[r²SCAN] YIn4N5 in P3m1: largest site-resolved magnetic moment = 0.18 Bohr magnetons, saturation magnetization = 0.00 T, abs(P(EF)) = 68 %, energy gain of the FM state over the most stable alternative spin configuration = 16 meV per magnetic atom
[r²SCAN] VCuSi2 in P21/m: largest site-resolved magnetic moment = 1.13 Bohr magnetons, saturation magnetization = 0.00 T, abs(P(EF)) = 0.00 %, energy gain of the FM state over the most stable alternative spin configuration = -41 meV per magnetic atom
[r²SCAN] Cu2RhTiO6 in P-1 (remark: the magnetic order is undecided): largest site-resolved magnetic moment = 0.68 Bohr magnetons, saturation magnetization = 0.00 T, abs(P(EF)) = 0.00 %, energy gain of the FM state over the most stable alternative spin configuration = -39 meV per magnetic atom
[r²SCAN] ScCo3Ge3 in Pnma: largest site-resolved magnetic moment = 1.16 Bohr magnetons, saturation magnetization = 0.00 T, abs(P(EF)) = 0.00 %, energy gain of the FM state over the most stable alternative spin configuration = -27.6 meV per magnetic atom
[r2SCAN+U] NaV4O8 in C2/m (remark: the magnetic order is undecided): largest site-resolved magnetic moment = 1.17 Bohr magnetons, saturation magnetization = 0.42 T, abs(P(EF)) = 100 %, energy gain of the FM state over the most stable alternative spin configuration = 2 meV per magnetic atom
[r²SCAN] Ca2YFe4Cu2Ge6 in I4/mmm (remark: the magnetic order is undecided): largest site-resolved magnetic moment = 2.78 Bohr magnetons, saturation magnetization = 0.48 T, abs(P(EF)) = 26 %, energy gain of the FM state over the most stable alternative spin configuration = 1 meV per magnetic atom
[r²SCAN] La15Ge9O in P6_3mc (remark: the magnetic order is undecided): largest site-resolved magnetic moment = 0.11 Bohr magnetons, saturation magnetization = 0.04 T, abs(P(EF)) = 20 %
[r2SCAN+rVV10] ZrCoNi2P in F-43m: largest site-resolved magnetic moment = 2.14 Bohr magnetons, saturation magnetization = 0.29 T, abs(P(EF)) = 23 %, energy gain of the FM state over the most stable alternative spin configuration = 34 meV per magnetic atom